Computed values

Q: What does GW (G0W0@r²SCAN) give for K2YBiS4 (P2/m)?
A: The calculated smallest direct gap is 3.383 eV.

Q: What does N12-SX give for Ag3SiF7 (Cm)?
A: The calculated smallest direct gap is 2.955 eV.

Task: estimate the r²SCAN0 result for CaAl2Si2-type Mg2BaAs2 (P-3m1, no. 164).
Answer: calculated smallest direct gap 3.142 eV

Task: estimate the r²SCAN+D4 result for stibnite (Sb2S3).
Answer: calculated smallest direct gap 1.627 eV
As measured, Sb2S3 (Pnma) has a smallest direct gap of 1.72 eV (single crystal, direct, optical absorption).

Task: estimate the GW (G0W0@PBEsol) result for rutile SnO2 (P42/mnm) (+1.5% biaxial strain in the (100) plane).
Answer: calculated smallest direct gap 2.300 eV
Experimentally, unstrained SnO2 (tetragonal, P42/mnm) has a band gap of 3.6 eV.

Q: What does sX-LDA give for AuRb2Cl (R3m, no. 160)?
A: The calculated smallest direct gap is 2.864 eV.

Task: estimate the hybrid DFT (HSE06) result for Ga2AgLiS4 (I-4, no. 82).
Answer: calculated smallest direct gap 3.214 eV

Task: estimate the HSE06+D3(BJ) result for Bi3S3O2 (I4/mmm, no. 139).
Answer: calculated smallest direct gap 0.764 eV